When Y2AgSi [Amm2] is calculated with r²SCAN, the reflectance (450 nm) is 38 %, the reflectance (550 nm) is 48 %, the reflectance (633 nm) is 52 % and the reflectance (650 nm) is 53 %.
We ran r²SCAN on Cu₄Zr₂YSi₄ [Immm, No. 71] and found that its reflectance (450 nm) is 52 %, its reflectance (550 nm) is 50 %, its reflectance (633 nm) is 53 % and its reflectance (650 nm) is 53 %.
When Pb₄InAc₂Li₃ [P-4m2, No. 115] is calculated with r²SCAN, the reflectance (450 nm) is 57 %, the reflectance (550 nm) is 56 %, the reflectance (633 nm) is 51 % and the reflectance (650 nm) is 50 %.
When AuMg₃ [P-3c1, No. 165] is calculated with r²SCAN, the reflectance (450 nm) is 71 %, the reflectance (550 nm) is 72 %, the reflectance (633 nm) is 70 % and the reflectance (650 nm) is 70 %.
We ran r²SCAN on V4W5Mo [P4/mmm] and found that its reflectance (450 nm) is 55 %, its reflectance (550 nm) is 56 %, its reflectance (633 nm) is 58 % and its reflectance (650 nm) is 58 %.
When In₂PdYb [Cmcm, No. 63] is calculated with r²SCAN, the reflectance (450 nm) is 54 %, the reflectance (550 nm) is 53 %, the reflectance (633 nm) is 54 % and the reflectance (650 nm) is 56 %.
We ran r²SCAN on Ga₂CaSrSi₂ [P6₃/mmc, No. 194] and found that its reflectance (450 nm) is 43 %, its reflectance (550 nm) is 44 %, its reflectance (633 nm) is 41 % and its reflectance (650 nm) is 40 %.
We ran r²SCAN on Cu₂AgGeSe₄ [I-42m, No. 121] and found that its reflectance (450 nm) is 22 %, its reflectance (550 nm) is 22 %, its reflectance (633 nm) is 25 % and its reflectance (650 nm) is 25 %.
We ran r²SCAN on La2Pd4Zn5 [Fmmm] and found that its reflectance (450 nm) is 49 %, its reflectance (550 nm) is 49 %, its reflectance (633 nm) is 58 % and its reflectance (650 nm) is 60 %.
When SnZnAu₆Sr₂ [C2/m, No. 12] is calculated with r²SCAN, the reflectance (450 nm) is 64 %, the reflectance (550 nm) is 63 %, the reflectance (633 nm) is 66 % and the reflectance (650 nm) is 67 %.
We ran r²SCAN on In₅PtPd₄ [P4/mmm, No. 123] and found that its reflectance (450 nm) is 42 %, its reflectance (550 nm) is 45 %, its reflectance (633 nm) is 46 % and its reflectance (650 nm) is 51 %.
When Zn₂Au₄Y₃ [Amm2, No. 38] is calculated with r²SCAN, the reflectance (450 nm) is 54 %, the reflectance (550 nm) is 58 %, the reflectance (633 nm) is 46 % and the reflectance (650 nm) is 46 %.